According to PBEsol, Pb₃Se₉SrTa₂ [#164] has a V/N of 30.6 Å3/atom.